First-principles data

Q: What does WC give for Bi substituting for Sn (next to 3 Ge and 1 Sn) in Sn3Ge2Si in P3m1 (1 in 12) (remark: doubtful: it includes the strain energy of another functional's geometry)?
A: The substitution energy E_sub is 0.8 eV.

Q: What does r2SCAN+rVV10 give for a phosphorus atom occupying a sulfur lattice site (site 2 of 3) in trigonal Hf4S7Se in No. 156 (1 in 21) (remark: doubtful: it includes the strain energy of another functional's geometry)?
A: The substitution energy E_sub is 3.0 eV.